formula & space group & functional & strongest infrared line [cm-1] & strongest infrared line's intensity [km/mol] & total infrared intensity [km/mol] & highest polar longitudinal frequency [cm-1] \\
\hline
La$_{2}$O$_{2}$(SeO$_{4}$) & C2/c, no. 15 & r2SCAN meta-GGA & 281 & 1291 & 6134 & 915 \\
TlV3O8 & P21/m & r2SCAN meta-GGA & 493 & 2418 & 13762 & 1059 \\
BaCa2Te3 & P-3m1 & r2SCAN+rVV10 and r2SCAN & 152 & 839 & 1369 & 211 \\
Ba$_{2}$Cu$_{2}$SeSF$_{2}$ & P4mm, no. 99 & r2SCAN meta-GGA & 124 & 479 & 2023 & 365 \\
RbSm(CO$_{3}$)$_{2}$ & C2/c, no. 15 & r2SCAN meta-GGA & 1354 & 2712 & 8141 & 1625 \\
B-type aluminum metaphosphate & P2$_{1}$/c, no. 14 & r2SCAN meta-GGA & 966 & 1490 & 9956 & 1366 \\
Al2TiBr8 & C2/c & r2SCAN+U+rVV10 and HSE06 & 381 & 527 & 1724 & 459 \\
Rb$_{5}$SiO$_{4}$(OH) & C2/m, no. 12 & r2SCAN meta-GGA & 855 & 736 & 4241 & 3784 \\
CaMgP$_{2}$Se$_{6}$ & R3, no. 146 & r2SCAN+rVV10 and r2SCAN & 199 & 943 & 2142 & 484 \\
hafnium tetraiodide (HfI$_{4}$) & C2/c, no. 15 & r2SCAN+rVV10 and r2SCAN & 146 & 125 & 445 & 201 \\
polar orthorhombic hafnium oxide & Pca2$_{1}$, no. 29 & r2SCAN meta-GGA & 392 & 556 & 3104 & 789 \\
La$_{4}$N$_{2}$Te$_{2}$Se & C2/m, no. 12 & r2SCAN+rVV10 and r2SCAN & 471 & 3402 & 9205 & 569 \\
Sr$_{3}$CaRhO$_{6}$ & R$\bar{3}$c, no. 167 & PBEsol+U & 472 & 1702 & 7579 & 581 \\
GeNb$_{2}$O$_{6}$ & Cc, no. 9 & r2SCAN meta-GGA & 485 & 2853 & 17257 & 925 \\
Ca$_{4}$AsNTe & Cmcm, no. 63 & r2SCAN+rVV10 and r2SCAN & 419 & 1278 & 5355 & 486 \\
scandium oxybromide (ScOBr) & Pmmn, no. 59 & r2SCAN+rVV10 and r2SCAN & 433 & 929 & 2108 & 640 \\